According to r2SCAN, Sc3AlN2 [P63/mmc] has a r2SCAN resistivity of a square wire of width 8 nm at 300 K, including any spin-orbit correction of 31.5 uOhm cm, a τ_Drude (300 K, r2SCAN, SOC-corrected where applicable) of 10.5 fs, a resistivity due to phonon scattering at 77 K, calculated with Ziman's formula of 4.61 uOhm cm, a Drude plasma energy at the r2SCAN level, with any correction for the spin-orbit interaction of 3.94 eV, a phonon-limited TCR at 300 K (r2SCAN, including any SOC correction) of 0.381 % per K and a resistivity anisotropy ρ_max/ρ_min (r2SCAN, with any spin-orbit correction) of 11.02. At the r2SCAN level, MoMgSc [P4/nmm] shows a r2SCAN resistivity of a square wire of width 8 nm at 300 K, including any spin-orbit correction of 26.7 uOhm cm, a τ_Drude (300 K, r2SCAN, SOC-corrected where applicable) of 13.9 fs, an electrical resistivity due to phonon scattering at 77 K in the Ziman approximation, using r2SCAN with any correction for spin-orbit interaction of 2.70 uOhm cm, a Drude plasma energy at the r2SCAN level, with any correction for the spin-orbit interaction of 4.03 eV, a phonon-limited TCR at 300 K (r2SCAN, including any SOC correction) of 0.375 % per K and a resistivity anisotropy ρ_max/ρ_min (r2SCAN, with any spin-orbit correction) of 2.79. According to r2SCAN, CuPdBa2 [P6_3/mmc] has a r2SCAN resistivity of a square wire of width 8 nm at 300 K, including any spin-orbit correction of 45.1 uOhm cm, a τ_Drude (300 K, r2SCAN, SOC-corrected where applicable) of 14.0 fs, an electrical resistivity due to phonon scattering at 77 K in the Ziman approximation, using r2SCAN with any correction for spin-orbit interaction of 6.73 uOhm cm, a r2SCAN plasma frequency of 3.39 eV, a phonon-limited TCR at 300 K (r2SCAN, including any SOC correction) of 0.341 % per K and a resistivity anisotropy ρ_max/ρ_min (r2SCAN, with any spin-orbit correction) of 1.22. According to r2SCAN, A15 Mo3Ge has a r2SCAN resistivity of a square wire of width 8 nm at 300 K, including any spin-orbit correction of 27.4 uOhm cm, a τ_Drude (300 K, r2SCAN, SOC-corrected where applicable) of 9.5 fs, an electrical resistivity due to phonon scattering at 77 K in the Ziman approximation, using r2SCAN with any correction for spin-orbit interaction of 1.74 uOhm cm, a Drude plasma energy at the r2SCAN level, with any correction for the spin-orbit interaction of 5.80 eV, a phonon-limited TCR at 300 K (r2SCAN, including any SOC correction) of 0.379 % per K and a resistivity anisotropy ρ_max/ρ_min (r2SCAN, with any spin-orbit correction) of 1.00. At the r2SCAN level, NiCu7 [Fm-3m] shows a r2SCAN resistivity of a square wire of width 8 nm at 300 K, including any spin-orbit correction of 15.5 uOhm cm, a Drude transport lifetime τtr at T = 300 K of 44.9 fs, an electrical resistivity due to phonon scattering at 77 K in the Ziman approximation, using r2SCAN with any correction for spin-orbit interaction of 0.37 uOhm cm, a r2SCAN plasma frequency of 6.26 eV, a phonon-limited TCR at 300 K (r2SCAN, including any SOC correction) of 0.371 % per K and a resistivity anisotropy ρ_max/ρ_min (r2SCAN, with any spin-orbit correction) of 1.00. According to r2SCAN, Sc2AsSe [R-3m] (spin-orbit: if heavy) has a r2SCAN resistivity of a square wire of width 8 nm at 300 K, including any spin-orbit correction of 36.3 uOhm cm. According to r2SCAN, YSr2O3 [Immm] has a r2SCAN resistivity of a square wire of width 8 nm at 300 K, including any spin-orbit correction of 43.4 uOhm cm, a τ_Drude (300 K, r2SCAN, SOC-corrected where applicable) of 9.6 fs, an electrical resistivity due to phonon scattering at 77 K in the Ziman approximation, using r2SCAN with any correction for spin-orbit interaction of 2.39 uOhm cm, a Drude plasma energy at the r2SCAN level, with any correction for the spin-orbit interaction of 4.32 eV, a phonon-limited TCR at 300 K (r2SCAN, including any SOC correction) of 0.408 % per K and a resistivity anisotropy ρ_max/ρ_min (r2SCAN, with any spin-orbit correction) of 1.16. According to r2SCAN, Rh3LaGe2 [P6_3/mmc] has a r2SCAN resistivity of a square wire of width 8 nm at 300 K, including any spin-orbit correction of 38.6 uOhm cm, a τ_Drude (300 K, r2SCAN, SOC-corrected where applicable) of 7.7 fs, an electrical resistivity due to phonon scattering at 77 K in the Ziman approximation, using r2SCAN with any correction for spin-orbit interaction of 6.32 uOhm cm, a r2SCAN plasma frequency of 4.49 eV, a phonon-limited TCR at 300 K (r2SCAN, including any SOC correction) of 0.348 % per K and a resistivity anisotropy ρ_max/ρ_min (r2SCAN, with any spin-orbit correction) of 2.25. According to r2SCAN, In3Mg3Y2 [Pmmm] has a r2SCAN resistivity of a square wire of width 8 nm at 300 K, including any spin-orbit correction of 36.2 uOhm cm, a τ_Drude (300 K, r2SCAN, SOC-corrected where applicable) of 14.7 fs, an electrical resistivity due to phonon scattering at 77 K in the Ziman approximation, using r2SCAN with any correction for spin-orbit interaction of 3.10 uOhm cm, a Drude plasma energy at the r2SCAN level, with any correction for the spin-orbit interaction of 4.39 eV, a temperature coefficient of the phonon-limited resistivity at 300 K of 0.354 % per K and a resistivity anisotropy ρ_max/ρ_min (r2SCAN, with any spin-orbit correction) of 1.08. According to r2SCAN, D022 VNi3 [I4/mmm] has a r2SCAN resistivity of a square wire of width 8 nm at 300 K, including any spin-orbit correction of 26.6 uOhm cm, a τ_Drude (300 K, r2SCAN, SOC-corrected where applicable) of 23.6 fs, an electrical resistivity due to phonon scattering at 77 K in the Ziman approximation, using r2SCAN with any correction for spin-orbit interaction of 1.30 uOhm cm, a Drude plasma energy at the r2SCAN level, with any correction for the spin-orbit interaction of 3.90 eV, a temperature coefficient of the phonon-limited resistivity at 300 K of 0.391 % per K and a resistivity anisotropy ρ_max/ρ_min (r2SCAN, with any spin-orbit correction) of 1.08. According to r2SCAN, B2 AlSc [Pm-3m] has a r2SCAN resistivity of a square wire of width 8 nm at 300 K, including any spin-orbit correction of 38.2 uOhm cm, a τ_Drude (300 K, r2SCAN, SOC-corrected where applicable) of 25.0 fs, an electrical resistivity due to phonon scattering at 77 K in the Ziman approximation, using r2SCAN with any correction for spin-orbit interaction of 1.93 uOhm cm, a Drude plasma energy at the r2SCAN level, with any correction for the spin-orbit interaction of 3.66 eV, a phonon-limited TCR at 300 K (r2SCAN, including any SOC correction) of 0.376 % per K and a resistivity anisotropy ρ_max/ρ_min (r2SCAN, with any spin-orbit correction) of 1.00. At the r2SCAN level, V5B6 [Cmmm] shows a r2SCAN resistivity of a square wire of width 8 nm at 300 K, including any spin-orbit correction of 21.4 uOhm cm, a τ_Drude (300 K, r2SCAN, SOC-corrected where applicable) of 22.0 fs, an electrical resistivity due to phonon scattering at 77 K in the Ziman approximation, using r2SCAN with any correction for spin-orbit interaction of 0.45 uOhm cm, a Drude plasma energy at the r2SCAN level, with any correction for the spin-orbit interaction of 4.20 eV, a temperature coefficient of the phonon-limited resistivity at 300 K of 0.493 % per K and a resistivity anisotropy ρ_max/ρ_min (r2SCAN, with any spin-orbit correction) of 1.47. According to r2SCAN, Ru3MoY2 [P6_3/mmc] (spin-orbit: if heavy) has a r2SCAN resistivity of a square wire of width 8 nm at 300 K, including any spin-orbit correction of 41.6 uOhm cm. At the r2SCAN level, lanthanum nickel carbide [Amm2] shows a r2SCAN resistivity of a square wire of width 8 nm at 300 K, including any spin-orbit correction of 71.5 uOhm cm, a τ_Drude (300 K, r2SCAN, SOC-corrected where applicable) of 6.2 fs, an electrical resistivity due to phonon scattering at 77 K in the Ziman approximation, using r2SCAN with any correction for spin-orbit interaction of 8.20 uOhm cm, a Drude plasma energy at the r2SCAN level, with any correction for the spin-orbit interaction of 3.16 eV, a phonon-limited TCR at 300 K (r2SCAN, including any SOC correction) of 0.424 % per K and a resistivity anisotropy ρ_max/ρ_min (r2SCAN, with any spin-orbit correction) of 1.81. At the r2SCAN level, NbTi2Si2 [P4/mbm] shows a r2SCAN resistivity of a square wire of width 8 nm at 300 K, including any spin-orbit correction of 33.3 uOhm cm, a τ_Drude (300 K, r2SCAN, SOC-corrected where applicable) of 20.8 fs, an electrical resistivity due to phonon scattering at 77 K in the Ziman approximation, using r2SCAN with any correction for spin-orbit interaction of 1.63 uOhm cm, a Drude plasma energy at the r2SCAN level, with any correction for the spin-orbit interaction of 3.50 eV, a phonon-limited TCR at 300 K (r2SCAN, including any SOC correction) of 0.412 % per K and a resistivity anisotropy ρ_max/ρ_min of 1.42. At the r2SCAN level, hexagonal molybdenum phosphide shows a r2SCAN resistivity of a square wire of width 8 nm at 300 K, including any spin-orbit correction of 17.2 uOhm cm, a τ_Drude (300 K, r2SCAN, SOC-corrected where applicable) of 14.5 fs, a resistivity due to phonon scattering at 77 K, calculated with Ziman's formula of 0.96 uOhm cm, a Drude plasma energy at the r2SCAN level, with any correction for the spin-orbit interaction of 5.51 eV, a phonon-limited TCR at 300 K (r2SCAN, including any SOC correction) of 0.411 % per K and a resistivity anisotropy ρ_max/ρ_min (r2SCAN, with any spin-orbit correction) of 1.38.